DFT results

Formula  Space group  System  Method  Result
Al<sub>2</sub>AgCo  P4/mmm  tin at the aluminum position, 1/16 substitution  PET-OMat-S (machine-learned potential)  substitution energy 1.32 eV
ZrHfO<sub>4</sub>  Pmmn  (010)-oriented surface, 3.6 Å thick layer  PBE  ionization potential (IP) 6.24 eV